With PET-OMat-S (machine-learned potential), we obtain for Mg3TeSe2 (space group #71) (+2% biaxial strain in the (010) plane, other dimensions held) an energy relative to the unstrained cell of 7.095 meV/atom and a mean in-plane stress, positive in tension of 2.341 GPa.
With HSEsol, we obtain for CrRu2Rh6 (space group #12) (-1.2% biaxial strain in the (001) plane) a density of states within about 0.2 eV of the Fermi level of 0.721 states/eV per atom, an energy relative to the unstrained cell of 8.006 meV/atom and a mean in-plane stress, positive in tension of -8.677 GPa.
With MACE-MPA-0 (machine-learned potential), we obtain for In3SnBi (space group P21/m) (remark: doubtful: it relaxed to a cell whose proportions differ from the given one's by over 8%) a bulk modulus of 35 GPa.
With PBEsol+DMFT, we obtain for MnFe3Pd3Ni (space group Pmm2) a largest lasting moment of a d shell in the paramagnet of 3.636 μB and a largest instantaneous moment of a d shell of 3.777 μB.
Calculations on Co2Pt3Ni2 (space group I4mm) (+1.2% uniaxial strain along [110]) with PBEsol+DMFT yield a largest lasting moment of a d shell in the paramagnet of 1.411 μB, a largest instantaneous moment of a d shell of 1.826 μB and a mass enhancement of the quasiparticles of 2.903.
Calculations on Cu5Cd2Al (space group #139) with DFT-PBEsol yield a volume of 13.7 Å³/atom.
With LAK, we obtain for In4AlP2Sb3 (space group Imm2) (remark: doubtful: it includes the strain energy of another functional's geometry) a formation energy of -0.31 eV/atom.
With GW (G0W0 from PBE), we obtain for C26H28N4O2 (space group #14) (at 1 GPa) a calculated smallest direct gap of 3.413 eV.
With DFT-PBEsol, we obtain for MgZnSSe (space group R3m) (-1% biaxial strain in the (10-10) plane) (remark: without LO-TO splitting) a highest zone-center phonon of 355 cm-1.
Calculations on Cu2In3Si2 (space group #12) with DFT-HSE06 (remark: doubtful: it relaxed to a cell whose proportions differ from the given one's by over 8%) yield a calculated band gap of 0.00 eV.
Calculations on Zr3Ta4C7 (space group #160) with DFT-r2SCAN yield a volume of 11.9 Å³/atom.
With rVV10, we obtain for C8H5ClN4 (space group P-1) (at 1.5 GPa) a lowest optical phonon at the zone centre (negative if imaginary) of 37.46 cm⁻¹.
Calculations on C7H3F2As (space group P21/m) with vdW-DF2 yield an electron effective mass of 3.27 m_e.
With DFT-r2SCAN, we obtain for kyanite (Al2SiO5) (-3.6% biaxial strain in the (100) plane, other dimensions held) an electron effective mass of 0.44 m_e.
Calculations on TaIr5 (space group #12) with DFT-HSE06 yield a calculated band gap of 0.00 eV.
With DFT-r2SCAN, we obtain for TiCoNi2 (space group P4/mmm) a formation energy of -0.36 eV/atom.
Calculations on La3Ru2Al3 (space group C2/m) with r2SCAN+D3(BJ) yield a formation energy of -0.46 eV/atom.
With DFT-r2SCAN, we obtain for SrTiN2O8 (space group #15) (-1.2% biaxial strain in the (100) plane) a hole mass (harmonic mean over directions) of 1.569 m_e, an energy relative to the unstrained cell of 2.229 meV/atom and a mean in-plane stress, positive in tension of -2.242 GPa.
Calculations on La2Y2PtCu3 (space group #8) with DFT-r2SCAN yield a density of 7.455 g/cm³, a mean distance to the nearest neighbour of 2.828 Å, a lattice constant a of 9.048 Å, a lattice constant b of 7.795 Å, a lattice constant c of 11.55 Å and a β of the conventional cell of 113.0 °.
With r2SCAN+rVV10, we obtain for PbSiC2 (space group #25) (at 1 GPa) a volume of 15.4 Å³/atom.
Calculations on Ti2MoSe2Te4 (space group #156) with PET-OMat-S (machine-learned potential) (remark: doubtful: it includes the strain energy of another functional's geometry) yield a formation energy of -0.55 eV/atom.
Calculations on LuScO3 (space group #160) with DFT-r2SCAN yield an electron effective mass of 0.90 m_e.
Calculations on Ti2NbTe4 (space group #12) (+2.25% biaxial strain in the (001) plane, other dimensions held) with PET-OMat-S (machine-learned potential) yield an energy relative to the unstrained cell of 9.263 meV/atom and a mean in-plane stress, positive in tension of 2.485 GPa.
Calculations on Ti2Rh2In (space group P4/mbm) (on the lattice of Ti2Co2In) with DFT-r2SCAN yield a mean distance to the nearest neighbour of 2.528 Å and a mean distance from the Rh site to its 11 nearest neighbours of 2.657 Å.
With PET-OMat-S (machine-learned potential), we obtain for In2B2Al3As7 (space group #160) (-1% biaxial strain in the (0001) plane) a volume of 22.1 Å³/atom.
Calculations on Ag2Cu3 (space group R-3m) (on the lattice of Rh2Cu3) with DFT-r2SCAN yield a density of states within about 0.2 eV of the Fermi level of 0.261 states/eV per atom, a shear modulus (Hill average) of 57.31 GPa, a Young's modulus (Hill average) of 158.3 GPa, an elastic constant C11 of 331.4 GPa, an elastic constant C12 of 188.1 GPa and an elastic constant C13 of 156.3 GPa.
Calculations on CoPt3Fe12 (space group #123) with PBEsol+DMFT yield a largest lasting moment of a d shell in the paramagnet of 2.344 μB and a largest instantaneous moment of a d shell of 2.647 μB.
Calculations on Pd2CrTe4 (space group #12) (spins up-down-up-down) with DFT-HSE06 yield a largest spin moment on one atom of 3.349 μB.
With rMS-RPBEl, we obtain for HfVPt2S8 (space group #10) a density of states within about 0.4 eV of the Fermi level of 0.340 states/eV per atom, a spin polarisation near the Fermi level of 39.47 % and a largest spin moment on one atom of 1.230 μB.
With PBEsol+U, we obtain for Sr2NiTeO6 (space group #71) (spins up-up-down) a magnetic moment of 0.07 μB/atom.
With DFT (LDA), we obtain for Mg4SSe3 (space group Pmm2) a calculated smallest direct gap of 2.313 eV.
With evGW0@PBEsol, we obtain for Ba4Zn2PNAs2 (space group Pm) (-1% biaxial strain in the (001) plane) a calculated smallest direct gap of 1.089 eV.